Calculated properties

DFT (PBEsol) gives magnesium at the titanium position in Ti-Co-Ni-Al compound TiCoNi2Al4 (P4/mmm, no. 123) (1 out of 4) a substitution energy E_sub of 1.14 eV.